RPBE gives Si (silicon) in P63/mmc (hexagonal-diamond structure, in shear on (10-10) along [-12-10], other stresses relaxed) (remark: the same calculation in r2SCAN missed its lab check) an ideal shear strength τ_max (first peak of true stress vs. strain) of 9.50 GPa. RPBE gives PdSi in Pnma (MnP-type structure, axes b < a < c, in shear on (001) along [010], other stresses relaxed) (remark: the same calculation in r2SCAN missed its lab check; in r2SCAN an instability sets in before the peak) an ideal shear strength τ_max (first peak of true stress vs. strain) of 7.43 GPa. HSE06 on r2SCAN geometries gives InAs (indium arsenide) in F-43m (sheared along [001] on (110), cell otherwise free to relax) (remark: the same calculation in r2SCAN missed its lab check) a theoretical shear strength estimated at the r2SCAN peak-stress strain of 9.52 GPa. GGA-PBEsol gives GaN (gallium nitride) in F-43m (sheared along [1-10] on (111), cell otherwise free to relax) (remark: the same calculation in r2SCAN missed its lab check) an ideal shear strength τ_max (first peak of true stress vs. strain) of 16.6 GPa. GGA-PBEsol gives Cu (copper) in Fm-3m (sheared along [1-10] on (111), cell otherwise free to relax) (remark: the same calculation in r2SCAN missed its lab check) an ideal shear strength τ_max (first peak of true stress vs. strain) of 2.98 GPa. GGA-PBEsol gives TaN (tantalum nitride) in P-62m (ε polymorph, slip plane (01-10), shear direction [0001], all other stresses zero) (remark: the same calculation in r2SCAN missed its lab check; in r2SCAN an instability sets in before the peak) an ideal shear strength τ_max (first peak of true stress vs. strain) of 31.6 GPa. RPBE gives TaAl3 (tantalum trialuminide) in I4/mmm (D022 structure, shear on the (001) plane in the [010] direction, remaining stresses relaxed to zero) (remark: the same calculation in r2SCAN missed its lab check; in r2SCAN an instability sets in before the peak) an ideal shear strength τ_max (first peak of true stress vs. strain) of 16.0 GPa. r2SCAN meta-GGA gives WC (tungsten carbide) in P-6m2 (WC-type phase, under pure shear stress on (11-22) along [11-2-3]) (remark: this method missed its lab check) an ideal shear strength τ_max (first peak of true stress vs. strain) of 58.8 GPa and a normalized ideal shear strength τ_max/G of 0.177. GGA-PBEsol predicts that AlP (aluminum phosphide) in F-43m (sheared along [-1-12] on (111), cell otherwise free to relax) (remark: the same calculation in r2SCAN missed its lab check; in r2SCAN an instability sets in before the peak) has an ideal shear strength τ_max (first peak of true stress vs. strain) of 12.2 GPa. GGA-PBEsol gives Ge3N4 (germanium nitride) in P63/m (β-Si3N4 prototype, sheared along [-12-10] on (0001), all other stresses zero) (remark: the same calculation in r2SCAN missed its lab check) an ideal shear strength τ_max (first peak of true stress vs. strain) of 12.8 GPa. GGA-PBEsol gives CdS (cadmium sulfide) in P63mc (wurtzite phase, under pure shear stress on the (0001) plane in the [1-100] direction) (remark: the same calculation in r2SCAN missed its lab check) an ideal shear strength τ_max (first peak of true stress vs. strain) of 2.71 GPa. GGA-PBEsol gives NiSi2 (nickel disilicide) in Fm-3m (fluorite structure, (111)[11-2] shear, other stress components relaxed) (remark: the same calculation in r2SCAN missed its lab check) an ideal shear strength τ_max (first peak of true stress vs. strain) of 14.1 GPa. GGA-PBEsol gives RuO2 in P42/mnm (rutile-type structure, in shear on (010) along [001], other stresses relaxed) (remark: the same calculation in r2SCAN missed its lab check; in r2SCAN an instability sets in before the peak; the crystal gives way abruptly) an ideal shear strength τ_max (first peak of true stress vs. strain) of 28.0 GPa. r2SCAN meta-GGA gives Ni (nickel) in Fm-3m (sheared along [-1-12] on (111), cell otherwise free to relax) (remark: the same calculation in PBEsol missed its lab check; in PBEsol an instability sets in before the peak) an ideal shear strength τ_max (first peak of true stress vs. strain) of 19.5 GPa. r2SCAN meta-GGA gives Mo3Si (trimolybdenum silicide) in Pm-3n (Cr3Si-type phase, under pure shear stress on (001) along [110]) (remark: this method missed its lab check) an ideal shear strength τ_max (first peak of true stress vs. strain) of 22.9 GPa and a normalized ideal shear strength τ_max/G of 0.192. r2SCAN meta-GGA predicts that CoFe (equiatomic iron-cobalt) in Pm-3m (sheared along [001] on (110), cell otherwise free to relax) (remark: the same calculation in PBEsol missed its lab check; in PBEsol an instability sets in before the peak) has an ideal shear strength τ_max (first peak of true stress vs. strain) of 21.5 GPa. RPBE gives HfSi2 (hafnium disilicide) in Cmcm (C49 (axes c < a < b), (010)-plane shear along [001], relaxed shear with all other stresses zero) (remark: the same calculation in r2SCAN missed its lab check) an ideal shear strength τ_max (first peak of true stress vs. strain) of 13.4 GPa. GGA-PBEsol gives KTaO3 (potassium tantalate) in Pm-3m (cubic perovskite lattice, sheared along [1-10] on the (110) plane, other strains unconstrained) (remark: the same calculation in r2SCAN missed its lab check; in r2SCAN an instability sets in before the peak) an ideal shear strength τ_max (first peak of true stress vs. strain) of 31.2 GPa. RPBE gives Ru (ruthenium) in Fm-3m (sheared along [110] on (001), cell otherwise free to relax) (remark: the same calculation in r2SCAN missed its lab check; in r2SCAN an instability sets in before the peak) an ideal shear strength τ_max (first peak of true stress vs. strain) of 32.8 GPa. RPBE gives Ni2Si in Pnma (Co2Si-type structure, axes b < a < c, in shear on (010) along [001], other stresses relaxed) (remark: the same calculation in r2SCAN missed its lab check) an ideal shear strength τ_max (first peak of true stress vs. strain) of 5.45 GPa. HSE06 on r2SCAN geometries gives an ordered alloy with As on 1 of 8 P sites in InP in F-43m (neutral In8P7As cell of symmetry F-43m, in shear on (111) along [11-2], other stresses relaxed) (remark: not checked against measurements; a rough estimate, from a coarse k-mesh; earlier instabilities weren't tested) a theoretical shear strength estimated at the r2SCAN peak-stress strain of 5.29 GPa. GGA-PBEsol gives Al3Sc (scandium trialuminide) in Pm-3m (L12, (001)[110] shear, remaining stress components relaxed to zero) (remark: the same calculation in r2SCAN missed its lab check; in r2SCAN an instability sets in before the peak) an ideal shear strength τ_max (first peak of true stress vs. strain) of 12.1 GPa. r2SCAN meta-GGA gives Mo2C (dimolybdenum carbide) in Pbcn (ζ-Fe2N-type, a shortest and b longest, slip plane (010), shear direction [100], other stresses zero) (remark: this method missed its lab check; in r2SCAN an instability sets in before the peak) an ideal shear strength τ_max (first peak of true stress vs. strain) of 26.1 GPa and a normalized ideal shear strength τ_max/G of 0.138. GGA-PBEsol gives MgAl2O4 (magnesium aluminate) in Fd-3m (spinel lattice, [1-10] shear in the (111) plane, with all other stresses relaxed) (remark: the same calculation in r2SCAN missed its lab check; in r2SCAN an instability sets in before the peak) an ideal shear strength τ_max (first peak of true stress vs. strain) of 17.7 GPa.